DFT results

| Formula | Symmetry | Method | Result |
|---|---|---|---|
| Sb₄SnZn₃ | No. 121 | r2SCAN | D_calc 5.66 g/cm^3; energy relative to the most stable decomposition products 71 meV per atom; atomisation energy per atom 2.25 eV atom⁻¹; electronic density of states at the Fermi level N(EF) 0.51 per eV per atom |
| Al₇O₂₃P₅ | No. 5 | r2SCAN | D_calc 2.64 g/cm^3; energy relative to the most stable decomposition products 29 meV per atom; atomisation energy per atom 5.96 eV atom⁻¹ |
| AlO₁₀Ta₂Tl₂V | No. 33 | r2SCAN | D_calc 6.66 g/cm^3; energy relative to the most stable decomposition products 44 meV per atom; atomisation energy per atom 6.15 eV atom⁻¹ |
| Bi₂Cs₅PSn | No. 62 | r2SCAN+rVV10 | D_calc 5.03 g/cm^3; energy relative to the most stable decomposition products 26 meV per atom; atomisation energy per atom 2.30 eV atom⁻¹ |